CuPdRh6 (C2/m), +1.5% isotropic strain within the (001) plane
functional: PET-OMat-S (machine-learned potential)
volume: 14 Å³/atom

TiSi (Cmmm), +0.5% strain applied along the [001] axis
functional: PBEsol
theoretical band gap: 0.0 eV
experiment: unstrained TiSi (Pnma): band gap = 0 eV (metallic, no gap)

Sn3HfO8 (P2)
functional: GLLB-SC
theoretical band gap: 4.7 eV

NaAlSi (P4/nmm), +2% biaxial strain in the (001) plane
functional: PET-OMat-S (machine-learned potential)
energy relative to the unstrained cell: 4.615 meV/atom
mean in-plane stress, positive in tension: 1.706 GPa